FeTaS₂Se₂ [P6̄m2] by LDA -> net magnetic moment μ 0.2 μB/atom
hexagonal close-packed Y, biaxially strained by +2.4% in the (0001) plane, cell otherwise fixed by GGA-PBEsol -> density of electronic states g(E) within roughly 0.2 eV on either side of the Fermi level 1.917 states/eV per atom, avg. Fermi velocity vF 2.705 10⁵ m/s, energy difference ΔE with respect to the unstrained lattice 10.44 meV/atom, average of the two in-plane principal stresses (tension taken as positive) 2.259 GPa
Mn₂SbPSe₆, sheet by GGA-PBE (remark: not the ground state; doubtful) -> work function Φ 4.4 eV
TaVSe₅ (tantalum vanadium selenide) [I4mm] by revTPSS -> density of electronic states g(E) within roughly 0.2 eV on either side of the Fermi level 0.654 states/eV per atom
Cs₄MnGe₂O₇ [P1̄] by r²SCAN -> net magnetic moment μ 0.4 μB/atom
Cd2HfZrO6 [I4/m] by vdW-DF-cx (remark: doubtful: it includes the strain energy of another functional's geometry) -> formation enthalpy -2.6 eV per atom
MgSiAs₂O₈ [Amm2], uniaxially strained by +1% along [010] by mBJ -> electron band mass 0.51 m_0
TiPt₇Si₅Ge₃ [Pm] by PET-OMat-S (machine-learned potential) -> V/N 16 A^3/atom